B2GP-PLYP-D3(BJ)//ωB97X-D3(BJ) gives the gas-phase dissociative electron attachment e⁻ + iBu → CH3CH(CH)CH3 + H⁻ (parent molecule: isobutyl radical) (remark: not checked against measurements) a thermochemical threshold at 0 K of 4.03 eV.

HSE06 on r2SCAN+rVV10 geometries gives monoclinic HfO$_2$, space group P21/c, with Y on 12.5% and Nb on 12.5% of cation sites (stress-free, one quasi-random Hf24Y4Nb4O64 cell) (remark: not checked against measurements) an E − E_Pca2_1 of -46.9 meV per formula unit.